Simulation summary

- UBrCl2 (space group Cmcm, orthorhombic): r²SCAN+rVV10 shifted to the HSE06 gap theoretical onset above band gap 0.07 eV, onset of direct absorption at 10 per μm 2.76 eV, direct absorption at 589 nm 0.00 per μm, efficiency of an ideal solar cell 0.5 μm thick by direct absorption 12.6 %
- Ba2CuAsO (space group P21/m, monoclinic): r²SCAN+rVV10 shifted to the HSE06 gap theoretical onset above band gap 0.08 eV, onset of direct absorption at 10 per μm 2.16 eV, direct absorption at 589 nm 5.3 per μm, efficiency of an ideal solar cell 0.5 μm thick by direct absorption 30.4 %
- Rb4Cu2SbP (space group Amm2): r²SCAN+rVV10 shifted to the HSE06 gap theoretical onset above band gap 0.56 eV, onset of direct absorption at 10 per μm 2.54 eV, direct absorption at 589 nm 0.58 per μm, efficiency of an ideal solar cell 0.5 μm thick by direct absorption 17.0 %
- Ca3Ce2ZrN6 (space group C2/m): r²SCAN shifted to the HSE06 gap theoretical onset above band gap 0.00 eV, onset of direct absorption at 10 per μm 2.47 eV, direct absorption at 589 nm 0.00 per μm, efficiency of an ideal solar cell 0.5 μm thick by direct absorption 18.2 %
- Sr2PI (space group R-3m, rhombohedral): r²SCAN+rVV10 shifted to the HSE06 gap theoretical onset above band gap 0.13 eV, onset of direct absorption at 10 per μm 2.85 eV, direct absorption at 589 nm 0.00 per μm, efficiency of an ideal solar cell 0.5 μm thick by direct absorption 13.5 %
- ScUS3 (scandium uranium sulfide) (space group Cmcm, orthorhombic): r²SCAN shifted to the HSE06 gap theoretical onset above band gap 0.06 eV, onset of direct absorption at 10 per μm 0.32 eV, direct absorption at 589 nm 9.5 per μm, efficiency of an ideal solar cell 0.5 μm thick by direct absorption 0.6 %
- Cs2RuBr5Cl (space group I4mm, tetragonal): r²SCAN+rVV10 shifted to the HSE06 gap theoretical onset above band gap 0.95 eV, onset of direct absorption at 10 per μm 2.78 eV, direct absorption at 589 nm 0.0050 per μm, efficiency of an ideal solar cell 0.5 μm thick by direct absorption 7.8 %
- AgBiGe2Se6 (space group C2/c, monoclinic): r²SCAN+rVV10 shifted to the HSE06 gap theoretical onset above band gap 0.41 eV, onset of direct absorption at 10 per μm 1.78 eV, direct absorption at 589 nm 17 per μm, efficiency of an ideal solar cell 0.5 μm thick by direct absorption 21.1 %
- wurtz-stannite copper zinc silicon sulfide: r²SCAN shifted to the HSE06 gap theoretical onset above band gap 0.27 eV, onset of direct absorption at 10 per μm 3.94 eV, direct absorption at 589 nm 0.00 per μm, efficiency of an ideal solar cell 0.5 μm thick by direct absorption 5.8 %
- Rb4Ce3S8 (rubidium cerium sulfide) (space group R-3m, rhombohedral): r²SCAN+rVV10 shifted to the HSE06 gap theoretical onset above band gap 0.13 eV, onset of direct absorption at 10 per μm 2.56 eV, direct absorption at 589 nm 1.4 per μm, efficiency of an ideal solar cell 0.5 μm thick by direct absorption 19.5 %
- FrSnP (francium tin phosphide) (space group P63mc, hexagonal): r²SCAN+rVV10 shifted to the HSE06 gap theoretical onset above band gap 0.04 eV, onset of direct absorption at 10 per μm 2.10 eV, direct absorption at 589 nm 10 per μm, efficiency of an ideal solar cell 0.5 μm thick by direct absorption 22.6 %
- Rb4YNp3S8 (space group R-3m): r²SCAN+rVV10 shifted to the HSE06 gap theoretical onset above band gap 0.06 eV, onset of direct absorption at 10 per μm 2.04 eV, direct absorption at 589 nm 10 per μm, efficiency of an ideal solar cell 0.5 μm thick by direct absorption 29.7 %